Computed values

With DFT-r2SCAN, we obtain for Ca<sub>3</sub>Ni<sub>7</sub>Ga<sub>2</sub> (No. 166) an absorption cross section per unit volume of a small sphere in water from 400 to 700 nm of 24 μm²/μm³ and an absorption cross section per unit volume of a small sphere in water from 700 to 1350 nm of 4.6 μm²/μm³.
With DFT-HSE06, we obtain for BaPt2P2 (I4/mmm) a calculated bandgap energy of 0.00 eV.
Calculations on Fe3Rh4Zn (Pmmm) with DFT-r2SCAN yield a ⟨q<sub>Bader</sub>⟩(Fe) of 0.71 e, a ⟨q<sub>Bader</sub>⟩(Rh) of -0.63 e and a ⟨q<sub>Bader</sub>⟩(Zn) of 0.42 e.
Calculations on C<sub>16</sub>H<sub>18</sub> (No. 15) with r2SCAN+rVV10 yield a density of states effective mass for electrons of 3.1 mₑ, an effective density of states in the conduction band at 300 K of 1.4e+20 cm⁻³, an E<sub>CB2</sub> − E<sub>CB1</sub> of 0.00 eV, a valence-band hole effective mass of 26 mₑ, a hole DOS mass m<sub>dh</sub> of 22 mₑ and a valence band effective density of states N<sub>v</sub> at 300 K of 2.5e+21 cm⁻³.
With r2SCAN+U+rVV10, we obtain for MnSb<sub>2</sub>H<sub>4</sub>F<sub>16</sub> (No. 2) a conduction-band effective mass at 18° from the normal to the (001) plane of 0.81 mₑ, an electron effective mass at 15° from [1−10] of 0.88 mₑ and an electron effective mass at 29° from [110] of 0.91 mₑ.
Calculations on SrAl2Te4 (I4/m) with r2SCAN+rVV10 yield a ⟨q<sub>Bader</sub>⟩(Sr) of 1.57 e, a ⟨q<sub>Bader</sub>⟩(Al) of 2.00 e and a ⟨q<sub>Bader</sub>⟩(Te) of -1.39 e.
Calculations on Sr2P2TeO9 (P-1) with DFT-r2SCAN yield a pressure coefficient of the band gap dE_g/dP of 8.9 meV/GPa, a calculated slope of E<sub>g</sub> versus the natural logarithm of volume of -0.52 eV, a calculated rate of change of the minimum vertical gap with the natural logarithm of volume of -0.52 eV and a bulk modulus under hydrostatic loading of 57.6 GPa.
Calculations on HfPtAl (No. 189) with DFT-r2SCAN yield a wavelength at the reflectance minimum of 470 nm and a dip reflectance of 48 %.
Calculations on Ti<sub>2</sub>MnPt (No. 123) with DFT-r2SCAN yield a reflectance (λ = 450 nm) of 41 %, a reflectance (λ = 550 nm) of 51 %, a reflectance (λ = 633 nm) of 55 % and a reflectance (λ = 650 nm) of 57 %.
With r2SCAN + spin-orbit coupling, we obtain for C10H10FN2O2V (C2/c) a VB spin splitting of 0.00 meV, a valence-band spin-splitting coefficient α of 0.00 eV Å, a conduction-band spin splitting of 0.00 meV and a CB spin-splitting coefficient α of 0.00 eV Å.
Calculations on Cr<sub>2</sub>C (No. 164) with DFT-r2SCAN yield a d ln M/d ln V of 4.66 and a bulk modulus under hydrostatic loading of 143 GPa.
Calculations on C<sub>11</sub>H<sub>12</sub>CuMoN<sub>2</sub>O<sub>9</sub>P<sub>2</sub> (No. 2) with r2SCAN+rVV10 yield an energy separation to the next valence band of the same spin of 0.00 eV and a separation of the valence-band edges of the two spin channels of 0.31 eV.
With DFT-r2SCAN, we obtain for Y<sub>8</sub>PdAg<sub>2</sub> (No. 12) a Curie-Weiss temperature θ<sub>CW</sub> of 98 K.
Calculations on C<sub>13</sub>H<sub>13</sub>BrN<sub>2</sub>O<sub>2</sub> (No. 4) with r2SCAN+rVV10 shifted to the HSE06 gap yield a principal refractive index at 589 nm (axis inclined 3° to c) of 1.61, a RI at 589 nm (along b) of 1.79 and a refractive index at 589 nm nearly parallel to a* of 1.83.
Calculations on NbAl (No. 123) with DFT-r2SCAN yield an average volume per atom of 16.7 Å³ per atom.
Calculations on LiIn<sub>2</sub>VCl<sub>5</sub> (No. 36) with r2SCAN+U+rVV10 yield a valence band effective density of states N<sub>v</sub> at 300 K of 5.8e+19 cm⁻³, an energy separation to the next valence band of the same spin of 0.03 eV and a separation of the valence-band edges of the two spin channels of 0.53 eV.
With DFT-r2SCAN, we obtain for YMgZr<sub>2</sub>N (No. 123) a 4d orbital population per Y atom (occupied states) of 2.3, an occupied Y 4d band centre relative to E<sub>F</sub> of -1.68 eV, a 4d orbital population per Zr atom (occupied states) of 3.0, an occupied Zr 4d band centre relative to E<sub>F</sub> of -1.67 eV, a 2p orbital population per N atom (occupied states) of 4.1 and an occupied N 2p band centre relative to E<sub>F</sub> of -4.48 eV.
Calculations on La<sub>3</sub>Zn<sub>4</sub>Si<sub>2</sub> (No. 12) with DFT-r2SCAN yield a 5d orbital population per La atom (occupied states) of 2.5, an occupied La 5d band centre relative to E<sub>F</sub> of -1.88 eV, a 4f orbital population per La atom (occupied states) of 0.1, an occupied La 4f band centre relative to E<sub>F</sub> of -1.51 eV, a 3d orbital population per Zn atom (occupied states) of 9.9 and an occupied Zn 3d band centre relative to E<sub>F</sub> of -7.31 eV.
Calculations on B<sub>4</sub>CO<sub>4</sub> (No. 82) with r2SCAN + spin-orbit coupling yield a VB spin splitting of 0.00 meV and a conduction-band spin splitting of 0.00 meV.
With DFT-r2SCAN, we obtain for AgAu<sub>2</sub>Bi<sub>2</sub> (No. 127) an orbital-resolved DOS at E<sub>F</sub> for Ag 4d (eV⁻¹ per Ag atom) of 0.042, an orbital-resolved DOS at E<sub>F</sub> for Au 5d (eV⁻¹ per Au atom) of 0.078, an orbital-resolved DOS at E<sub>F</sub> for Bi 6s (eV⁻¹ per Bi atom) of 0.020 and an orbital-resolved DOS at E<sub>F</sub> for Bi 6p (eV⁻¹ per Bi atom) of 0.55.
Calculations on TlInAs2O7 (P-1) with DFT-r2SCAN yield a 2p orbital population per O atom (occupied states) of 4.9 and an occupied O 2p band centre relative to the VBM of -2.45 eV.
Calculations on Ba<sub>3</sub>Cu<sub>3</sub>Sc<sub>3</sub>InO<sub>12</sub> (No. 23) with DFT-HSE06 yield a calculated smallest direct band-gap energy E<sub>g</sub>,dir of 3.78 eV.
With DFT-r2SCAN, we obtain for ZrRh<sub>4</sub>Zn<sub>3</sub> (No. 123) an interband ε<sub>2</sub> at 3 eV of 18 and an interband ε<sub>2</sub> at 5 eV of 9.1.
With r2SCAN shifted to the HSE06 gap, we obtain for Sr(N<sub>3</sub>)Br (No. 11) a direct absorption onset at α = 1 μm⁻¹ of 5.58 eV, a calculated absorption edge offset above E<sub>g</sub> of 0.38 eV, a direct absorption onset at α = 10 μm⁻¹ of 5.77 eV, a direct-transition absorption coefficient α(589 nm) of 0.00 per μm and a η<sub>max</sub> of an ideal 0.5 μm thick solar cell (direct transitions only) of 0.0 %.